Calculated properties

crystal; symmetry; case; method; calculated band gap [eV]; lab value
MgBeC; F-43m; -; DD-PBE0; 1.7; -
CeCuOTe; No. 129; -; PBEsol+SOC; 0.0; -
Pt3S3TeSe2; No. 8; -; HSE06+D3(BJ); 0.0; -
La2PtPd2; No. 71; (001) facet, t_film = 12.1 Å; HSE12s+SOC; 0.0; -
Pd8AuIn2; No. 71; (010) facet, t_film = 10.6 Å; BLYP; 0.0; -
CaWO4; No. 141; -; HSE06; 6.1; -
SnPb5S3TeSe2; No. 8; -; LDA; 0.4; -
KCrSeTe; No. 160; (11-20) facet, t_film = 3.9 Å; PBEsol; 0.0; -
Ti4CuNi; P4/mmm; -; HSE06; 0.0; -
Ta4Ru; No. 87; -; HSE12s; 0.0; -
ordered ZnS0.2Se0.4Te0.4; No. 119; (100) facet, t_film = 8.2 Å; HSE06; 2.4; -
MgGe2O3; No. 12; -; r2SCAN; 2.3; -
zincblende Si0.5Ge0.5; -; -; r2SCAN; 0.8; Si0.5Ge0.5 (alloy, amorphous): optical gap = 1.45 eV (film, hydrogenated a-Si,Ge:H, about 50 at.% Ge, glow discharge, Tauc plot)
Pt2Au3Ag2; No. 12; (100) facet, t_film = 9.5 Å; HSE06; 0.0; -
Cu6InSn; P-6m2; (11-20) surface, 10.9 Å film; PBEsol; 0.0; -
Ca5Pd4Ag; No. 123; (101) facet, t_film = 6.9 Å; r2SCAN; 0.0; -